First-principles data

formula & symmetry & theory & result \\
\hline
BaSr2SnO & P4/mmm & DFT-LDA & shear modulus (VRH average) 35.43 GPa; Hill-averaged Young's modulus 86.26 GPa; highest Γ-point phonon frequency of the simulation cell 262.2 cm⁻¹; enthalpy of mixing ΔH$_{mix}$ from the Pm$\bar{3}$m end members Ba$_3$SnO and Sr$_3$SnO 25.43 meV atom⁻¹; Hill-averaged Poisson ratio 0.217; longitudinal acoustic velocity (polycrystalline average) 4.231 km/s \\
In$_5$N$_2$As$_2$Sb & R3m, #160 & DFT (PBEsol) & shear modulus (VRH average) 25.09 GPa; Hill-averaged Young's modulus 66.58 GPa; elastic stiffness constant C$_{11}$ 99.14 GPa; elastic stiffness constant C$_{12}$ 42.53 GPa; elastic stiffness constant C$_{13}$ 41.23 GPa; elastic stiffness constant C$_{33}$ 133.1 GPa \\
Pd$_5$Ni & P4/mmm, #123 & EAM (force field) & shear modulus (VRH average) 49.39 GPa; Hill-averaged Young's modulus 135.8 GPa; elastic stiffness constant C$_{11}$ 263.8 GPa; elastic stiffness constant C$_{12}$ 121.7 GPa; elastic stiffness constant C$_{13}$ 162.9 GPa; elastic stiffness constant C$_{33}$ 209.4 GPa \\
Ca$_3$Ag$_2$Ge & P4/mmm, #123 & MACE-MPA-0 (machine-learned potential) & shear modulus (VRH average) 18.73 GPa; Hill-averaged Young's modulus 47.87 GPa; elastic stiffness constant C$_{11}$ 53.12 GPa; elastic stiffness constant C$_{12}$ 26.54 GPa; elastic stiffness constant C$_{13}$ 27.82 GPa; elastic stiffness constant C$_{33}$ 52.77 GPa \\
LuNiSiN & P4/nmm, #129 & PET-OMAD-S (machine-learned potential) & shear modulus (VRH average) 61.27 GPa; Hill-averaged Young's modulus 161.4 GPa; elastic stiffness constant C$_{11}$ 181.8 GPa; elastic stiffness constant C$_{12}$ 117.9 GPa; elastic stiffness constant C$_{13}$ 113.8 GPa; elastic stiffness constant C$_{33}$ 301.2 GPa \\
LaHf$_2$Cd$_3$In$_6$ & C2/m, #12 & MACE-MPA-0 (machine-learned potential) & shear modulus (VRH average) 33.03 GPa; Hill-averaged Young's modulus 84.09 GPa; Hill-averaged Poisson ratio 0.273; longitudinal acoustic velocity (polycrystalline average) 3.439 km/s; transverse elastic wave velocity in the polycrystal 1.922 km/s; elastic Debye temperature θ$_D$ 222.2 K \\
CsRbAl$_2$S$_4$ & C2, #5 & PET-MAD-S 1.6 (machine-learned potential) & shear modulus (VRH average) 9.09 GPa; Hill-averaged Young's modulus 23.17 GPa; highest Γ-point phonon frequency of the simulation cell 523.0 cm⁻¹; Hill-averaged Poisson ratio 0.275; longitudinal acoustic velocity (polycrystalline average) 3.251 km/s; transverse elastic wave velocity in the polycrystal 1.812 km/s \\
ScPt$_8$ & I4/mmm, #139 & SevenNet-0 (machine-learned potential) & shear modulus (VRH average) 38.86 GPa; Hill-averaged Young's modulus 109.7 GPa; elastic stiffness constant C$_{11}$ 264.1 GPa; elastic stiffness constant C$_{12}$ 169.1 GPa; elastic stiffness constant C$_{13}$ 186.9 GPa; elastic stiffness constant C$_{33}$ 245.7 GPa \\
BaSrHf3Se8 & Cm & DFT (PBEsol) & shear modulus (VRH average) 14.62 GPa; Hill-averaged Young's modulus 39.51 GPa; Hill-averaged Poisson ratio 0.351; longitudinal acoustic velocity (polycrystalline average) 3.214 km/s; transverse elastic wave velocity in the polycrystal 1.541 km/s \\
FrCs$_3$I$_4$ & Cmmm, #65 & DFT (PBEsol) & shear modulus (VRH average) 4.36 GPa; Hill-averaged Young's modulus 11.43 GPa; Hill-averaged Poisson ratio 0.310; longitudinal acoustic velocity (polycrystalline average) 1.954 km/s; transverse elastic wave velocity in the polycrystal 1.026 km/s \\
Mg$_6$IrPd$_2$ & P$\bar{3}$m1, #164 & PET-OMAD-S (machine-learned potential) & shear modulus (VRH average) 26.53 GPa; Hill-averaged Young's modulus 70.73 GPa; elastic stiffness constant C$_{11}$ 138.8 GPa; elastic stiffness constant C$_{12}$ 61.37 GPa; elastic stiffness constant C$_{13}$ 29.93 GPa; elastic stiffness constant C$_{33}$ 122.4 GPa \\
TiMnRhSn & F$\bar{4}$3m, #216 & DFT (PBEsol) & shear modulus (VRH average) 96.58 GPa; Hill-averaged Young's modulus 250.3 GPa; elastic stiffness constant C$_{11}$ 323.8 GPa; elastic stiffness constant C$_{12}$ 144.4 GPa; elastic stiffness constant C$_{44}$ 101.5 GPa; Hill-averaged Poisson ratio 0.296 \\